Calculated properties

| formula | system | functional | remark | result |
|---|---|---|---|---|
| a-Si<sub>3</sub>N<sub>4</sub> with 4.3 NH<sub>2</sub>/nm² and 4.3 NH/nm² | reaction N-H* + Hf(MeCp)2Me2 → N-Hf(MeCp)2Me* + CH4 (Hf(MeCp)2Me2 = dimethylbis(methylcyclopentadienyl)hafnium) at a full inhibitor layer of acetylacetone (enol) (bound by Hacac + NH2* → C5H7O2* + NH3; 3.4 per nm²), less one molecule per cell,, surface cell area 1.16 nm² | optB88-vdW//r2SCAN+rVV10 | not checked against measurements; its edge-sharing tetrahedra may be unusually reactive; one patch of a glass that a learned potential made; the slab has a lower form | transition-state energy relative to the separated reactants 1.30 eV; barrier height measured from the adsorbed state 2.47 eV; E<sub>TS</sub>(inhibited) − E<sub>TS</sub>(uninhibited), each at its best site 1.30 eV; overall reaction energy, separated reactants to separated products -0.53 eV |
| a-HfO<sub>2</sub> (6.7 OH/nm²) | reaction O-H* + MoO2Cl2 → O-MoO2Cl* + HCl at a full inhibitor layer of (dimethylamino)trimethylsilane (bound by SiMe3(NMe2) + H* → SiC3H9* + C2H7N; 2.5 per nm²), surface cell area 1.19 nm² | r2SCAN+rVV10 | not checked against measurements; an unconfirmed saddle; one patch of a glass that a learned potential made | transition-state energy relative to the separated reactants -0.32 eV; barrier height measured from the adsorbed state 0.88 eV; E<sub>TS</sub>(inhibited) − E<sub>TS</sub>(uninhibited), each at its best site 0.79 eV |